According to DFT-PBEsol, Mg$_2$NiZnSn$_2$ (11$\bar{2}$0) (space group No. 160) (8.7-Å-thick slab) has an E$_{surf}$ of 0.99 J/m^2.